Calculated properties

At the r²SCAN+rVV10 on rescaled r²SCAN geometries level, the V_Ta–B complex in Si2Ta [P6222, no. 180] (B adjacent to 4 Si) (remark: not checked against measurements) shows a binding energy of interstitial B to the vacancy (positive if they attract, without zero-point energy) of 0.68 eV and a binding energy of interstitial B to the vacancy (positive if they attract, with zero-point energy from r2SCAN) of 0.68 eV.